Q: What does binary-encounter-Bethe (BEB) theory on Hartree-Fock orbitals with an ωB97M-V threshold give for gaseous TiBr3 (name: titanium tribromide) (remark: not checked against measurements; its ionization threshold is unsure)?
A: The σ_ion (total, electron impact, 10 eV) is 0.0551 Å² and the σ_ion (total, electron impact, 12 eV) is 0.274 Å².

Task: estimate the r2SCAN result for a Sb_{N} center in wurtzite AlN (#186) (net spin moment: 1 μB for charge +5, 0 μB for charge +4, metastable defect configuration for charge +4) (remark: one charge is never the lowest (negative U); the spin is unsure; an unsure charge correction; this method missed its lab check).
Answer: transition level (4+/5+) above E_v 0.29 eV and transition level (4+/5+) below E_c 4.61 eV

Q: What does HSE06 on r2SCAN geometries give for an In atom (bonded to 6 O; to 5 O without the defect; 3.56 Å from the defect) at an O vacancy with one H 2.1 Å away (charge -1; as H on metal; the missing O was bonded to 1 In and 2 Ga; the metals nearest to the vacant site are Ga at 1.6 Å, Ga at 1.6 Å, In at 2.3 Å, Ga at 3.5 Å and Ga at 3.8 Å) in a-InGaZnO (In:Ga:Zn = 2:3:1) (remark: such values missed their lab check, which had only other elements; a learned potential made the glass; metals trap two of the electrons, and in HSE06 such forms are almost never as stable as charge +1)?
A: The indium-115 quadrupolar coupling C_Q is -342 MHz.

Task: estimate the HSE06 on r2SCAN geometries result for an O atom (bonded to 1 In and 2 Ga; 3.39 Å from the defect) (the higher in coupling of 2 such) at interstitial H (charge -1; as a hydroxyl; nearest metals Ga at 2.6 Å, Ga at 2.6 Å, Ga at 2.7 Å, Ga at 2.8 Å and Ga at 3.0 Å) in amorphous In-Ga oxide (In:Ga = 1:5) (remark: such values missed their lab check; a learned potential made the glass; metals trap two of the electrons, and in HSE06 such forms are almost never as stable as charge +1; includes a lasting rearrangement of the glass).
Answer: NQCC C_Q for ¹⁷O 4.53 MHz